Simulation summary

* Ra2ScCuO4 (P4/mmm), Mn substituting for Sc, 1 in 4: r2SCAN lattice parameter a 4.141 angstrom, length of lattice vector c 8.093 angstrom, ⟨d_NN⟩ (dopant site, 6-fold coordination) 2.104 angstrom, change in average atomic volume -1.480 %
* MgNi5Te6 (P-31m): PBEsol volumetric mass density 7.952 g/cc, mean NN distance 2.637 angstrom, lattice parameter a 7.002 angstrom, length of lattice vector c 5.329 angstrom, mean interatomic distance between magnesium and its 6 nearest neighbouring atoms 2.750 angstrom, mean interatomic distance between nickel and its 6 nearest neighbouring atoms 2.661 angstrom
* CaBiO3 (C2/c), neutral point defect Vac_Bi (site 1 of 2), pure-element reservoirs, 40-atom supercell: r2SCAN formation energy 5.39 eV
* RhAsS (Pca21), point defect Ni_Rh, on 1 of 8 sublattice sites: RS-DDH (remark: doubtful) net spin magnetisation per cell 0.250 μB, largest on-site spin moment 0.246 μB
* Zr2ZnAl(010) surface (Amm2), film thickness 10.1 Å: r2SCAN+rVV10+SOC density of states within about 0.2 eV of the Fermi energy 1.025 states/eV per atom
* ZrCoZn4 (Pmma), neutral Co vacancy, 24-atom cell: LDA density of states within about 0.4 eV of the Fermi energy 0.556 states/eV per atom
* TaNb2Mo3 (Cmmm), point defect Hf_Mo (next to 4 Mo and 4 Nb), on 1 of 12 sublattice sites: PBEsol ΔE_sub 0.42 eV
* K2MgC2O6 (R-3m), neutral point defect Vac_Mg, pure-element reservoirs, 44-atom supercell: MACE-MPA-0 (machine-learned potential) formation energy 6.30 eV